Within DFT (r2SCAN), AgMnSnS4 (Imma) is found to have a root-mean-square displacement of silver atoms along a at 298 K of 0.148 Å, an rms displacement of Ag along the b axis at 298 K of 0.121 Å, a √⟨u_c²⟩ of Ag at 298 K of 0.118 Å, a root-mean-square displacement of manganese atoms along a at 298 K of 0.095 Å, an rms displacement of Mn along the b axis at 298 K of 0.091 Å and a √⟨u_c²⟩ of Mn at 298 K of 0.121 Å.
monoclinic RbInP2O7 (P21/c, monoclinic) was studied in DFT (r2SCAN), where its root-mean-square displacement of phosphorus atoms along a at 298 K equals 0.083 Å, its rms displacement of P along the b axis at 298 K equals 0.083 Å, its √⟨u_c²⟩ of P at 298 K equals 0.084 Å, its root-mean-square displacement of oxygen atoms along a at 298 K equals 0.116 Å, its rms displacement of O along the b axis at 298 K equals 0.123 Å and its √⟨u_c²⟩ of O at 298 K equals 0.125 Å.
orthorhombic MnScGaS4 (Pnma, orthorhombic) was studied in DFT (r2SCAN), where its root-mean-square displacement of manganese atoms along a at 298 K equals 0.128 Å, its rms displacement of Mn along the b axis at 298 K equals 0.110 Å, its √⟨u_c²⟩ of Mn at 298 K equals 0.112 Å, its root-mean-square displacement of scandium atoms along a at 298 K equals 0.090 Å, its rms displacement of Sc along the b axis at 298 K equals 0.094 Å and its √⟨u_c²⟩ of Sc at 298 K equals 0.092 Å.
Within DFT (r2SCAN), Sc2(CN2)3 (R-3c) is found to have a √⟨u_c²⟩ of Sc at 298 K of 0.071 Å, an rms displacement of Sc perpendicular to c at 298 K of 0.089 Å, a √⟨u_c²⟩ of C at 298 K of 0.077 Å, an rms displacement of C perpendicular to c at 298 K of 0.101 Å, a √⟨u_c²⟩ of N at 298 K of 0.082 Å and an rms displacement of N perpendicular to c at 298 K of 0.119 Å.